Calculations on Hf6RhIn2 (space group P-62m) with r2SCAN meta-GGA yield a reflectance (450 nm) of 48 %, a reflectance (550 nm) of 50 %, a reflectance (633 nm) of 50 % and a reflectance (650 nm) of 51 %.
Calculations on AlCoO6Te (space group C2/c) with r2SCAN+U yield a volume of 10.1 Å³/atom.
With r2SCAN+rVV10, we obtain for BiIn (space group P6_3/m) a states at the Fermi level per eV per atom of its element (In 5s) of 0.13, a states at the Fermi level per eV per atom of its element (In 5p) of 0.34, a states at the Fermi level per eV per atom of its element (Bi 6s) of 0.045 and a states at the Fermi level per eV per atom of its element (Bi 6p) of 0.51.
Calculations on InMg2N (space group R-3m) with r2SCAN meta-GGA yield a shear modulus of 35.2 GPa, a Young's modulus of 89.9 GPa, a Poisson ratio of 0.28, a density of 4.34 g/cm³, a hydrostatic bulk modulus of 64.2 GPa and a universal anisotropy index of 3.0.
With r2SCAN meta-GGA, we obtain for BiCCaY2 (space group P4/mmm) a colour CIELAB (L*) of 63, a colour CIELAB (a*) of 2, a colour CIELAB (b*) of -6 and a colour CIELAB (C*) of 6.
Calculations on struvite-type KMgAsO4·6H2O with r2SCAN+rVV10 yield a density of 2.14 g/cm³.
With r2SCAN meta-GGA, we obtain for Cu6MnPd5 (space group Immm) a magnetic moment of 0.00 μB/atom.
With r2SCAN meta-GGA, we obtain for AgAl6Ca2 (space group C2/m) a unscreened plasma energy of free electrons of 4.73 eV, a least unscreened plasma energy over polarisations of 4.33 eV, a lowest plasmon of 13.35 eV, a plasmonic quality −ε1/ε2 at 633 nm of 0.33, a sunlight absorbed by an opaque piece of 33 % and a daylight through a 10 nm film of 17 %.